First-principles data

## La2CoRuO6 (P21/c)
r2SCAN results
theoretical band gap on the k-point mesh, which may exceed the true gap (0 if below 0.1 eV): 0.27 eV

## ScNiSi (Pnma)
PBE results
theoretical band gap on the k-point mesh, which may exceed the true gap (0 if below 0.1 eV): 0.00 eV

## HoFe6Sn4Ge2 (P6/mmm)
PBE results
remark: 4f levels left out
theoretical band gap on the k-point mesh, which may exceed the true gap (0 if below 0.1 eV): 0.00 eV

## TbMnPt (Pmc21)
PBE results
remark: 4f levels left out
theoretical band gap on the k-point mesh, which may exceed the true gap (0 if below 0.1 eV): 0.00 eV

## TmFe4As2 (P4_2/mnm)
PBE results
remark: 4f levels left out
theoretical band gap on the k-point mesh, which may exceed the true gap (0 if below 0.1 eV): 0.00 eV

## KCdNiF6 (Imma)
PBE+U results
theoretical band gap on the k-point mesh, which may exceed the true gap (0 if below 0.1 eV): 2.04 eV

## GdOs4B4 (P4_2/n)
PBE+U results
theoretical band gap on the k-point mesh, which may exceed the true gap (0 if below 0.1 eV): 0.00 eV

## Y5V2O12 (C2/m)
r2SCAN results
theoretical band gap on the k-point mesh, which may exceed the true gap (0 if below 0.1 eV): 0.82 eV

## Mg3IrFeO6 (R-3c)
r2SCAN results
theoretical band gap on the k-point mesh, which may exceed the true gap (0 if below 0.1 eV): 1.17 eV

## Li2MgCr3O8 (R-3m)
PBE+U results
theoretical band gap on the k-point mesh, which may exceed the true gap (0 if below 0.1 eV): 1.13 eV

## ScFe2Si3 (I4/mmm)
PBE results
theoretical band gap on the k-point mesh, which may exceed the true gap (0 if below 0.1 eV): 0.00 eV

## Ba3Mn2O6 (R-3c)
r2SCAN results
theoretical band gap on the k-point mesh, which may exceed the true gap (0 if below 0.1 eV): 1.52 eV